First-principles data

| formula | space group | case | theory | result |
|---|---|---|---|---|
| wurtzite beryllium selenide | - | - | GGA-PBEsol | lowest zone-center optical phonon frequency (negative if imaginary) 94.39 cm⁻¹; direction-averaged lattice contribution to the thermal conductivity at room temperature 88.50 W m⁻¹ K⁻¹; basal-plane (⊥ c) lattice thermal conductivity at room temperature 89.66 W m⁻¹ K⁻¹; lattice thermal conductivity parallel to c (300 K) 86.18 W m⁻¹ K⁻¹; κ_l,avg (300 K, no isotope scattering) 201.9 W m⁻¹ K⁻¹ |
| Cs4AuHCl2 | P2/m | +1.5% uniaxial strain along [010] | PET-MAD-S 1.6 (machine-learned potential) | lowest zone-center optical phonon frequency (negative if imaginary) 24.17 cm⁻¹ |
| HfTiRu2 | Fm-3m | +1.2% biaxial strain in the (001) plane | HSE | lowest zone-center optical phonon frequency (negative if imaginary) 174.3 cm⁻¹ |
| I₂Br | No. 5 | - | rVV10 | lowest zone-center optical phonon frequency (negative if imaginary) 25.75 cm⁻¹ |
| D03 Cu₃Al | - | - | PET-OMat-S (machine-learned potential) | lowest zone-center optical phonon frequency (negative if imaginary) 154.9 cm⁻¹ |
| Pb₃MgSe₂Te₂ | No. 160 | - | SevenNet-0 (machine-learned potential) | lowest zone-center optical phonon frequency (negative if imaginary) 33.04 cm⁻¹ |
| BaGeO | No. 166 | - | GGA-PBEsol | lowest zone-center optical phonon frequency (negative if imaginary) 28.33 cm⁻¹ |
| Mg4Bi2O | I4/mmm | - | MACE-MPA-0 (machine-learned potential) | lowest zone-center optical phonon frequency (negative if imaginary) 54.84 cm⁻¹ |